At the DFT-PBE level, yttrium oxytelluride [I4/mmm, tetragonal] (biaxially strained by +1% in the (001) plane) shows an orientationally averaged effective hole mass (harmonic average) of 0.421 mₑ.
At the LDA+U level, NbVMoO8 [Cm, monoclinic] (uniaxially strained by +2% along [001]) shows an orientationally averaged effective hole mass (harmonic average) of 2.104 mₑ.
At the mBJ level, ordered HfSn0.5Ge0.5O4 [Cm, monoclinic] (remark: doubtful) shows an orientationally averaged effective hole mass (harmonic average) of 8.717 mₑ.
At the WC level, monoclinic silver carbonate (uniaxially strained by -2.4% along [010]) (remark: doubtful) shows an orientationally averaged effective hole mass (harmonic average) of 1.189 mₑ.
At the GLLB-SC level, emplectite (CuBiS2) shows an orientationally averaged effective hole mass (harmonic average) of 1.429 mₑ.
At the DFT-PBEsol level, ordered CdSe0.4Te0.6 [Cm, monoclinic] shows an orientationally averaged effective hole mass (harmonic average) of 0.129 mₑ.
According to PBE+SOC, a 2D form of Sc2Se2Te (both in-plane lattice constants changed by +2.4%) has an orientationally averaged effective hole mass (harmonic average) of 0.173 mₑ, a strain energy per atom of 9.209 meV per atom and a mean in-plane 2D stress (positive = tensile) of 2.127 N/m.
At the rev-vdW-DF2 level, Sc3InAl2N6 [C2, monoclinic] shows an orientationally averaged effective hole mass (harmonic average) of 0.527 mₑ.
At the rev-vdW-DF2 level, Cu8O2SeS [F-43m, cubic] (biaxially strained by -1% in the (001) plane) shows an orientationally averaged effective hole mass (harmonic average) of 0.377 mₑ.
According to DFT-PBEsol, BiYAl2O6 [I-42m, tetragonal] (under 4 GPa) (remark: doubtful) has an orientationally averaged effective hole mass (harmonic average) of 1.224 mₑ.
At the DFT-PBE level, MgZn3O4 [Pmm2] (+0.8% uniaxial strain along [100]) (remark: doubtful) shows an orientationally averaged effective hole mass (harmonic average) of 0.601 mₑ.
At the DFT-PBEsol level, Mg2TiGeO6 [R3, rhombohedral] shows an orientationally averaged effective hole mass (harmonic average) of 1.596 mₑ.
According to DFT (r2SCAN), beta-tin nitride (remark: doubtful) has an orientationally averaged effective hole mass (harmonic average) of 2.279 mₑ.
At the DFT-PBE level, ordered GeS0.25Se0.5Te0.25 [Cm, monoclinic] shows an orientationally averaged effective hole mass (harmonic average) of 0.420 mₑ.
According to DFT (r2SCAN), ordered PbHf0.5Ti0.5O3 [Fm-3m, cubic] (uniaxially strained by +1.2% along [110]) (remark: doubtful) has an orientationally averaged effective hole mass (harmonic average) of 0.476 mₑ.
At the GFN1-xTB (tight binding) level, 27R-silicon carbide [R3m, rhombohedral] (biaxially strained by +1% in the (0001) plane) shows an orientationally averaged effective hole mass (harmonic average) of 0.741 mₑ. Measurements on SiC (6H, P63mc) find a hole mass of 1 m_e (p-type, Hall measurements).